Computed values

r2SCAN run on SnSSe (C2/m) (remark: doubtful: it includes the strain energy of another functional's geometry) finished: E_f = -0.46 eV atom⁻¹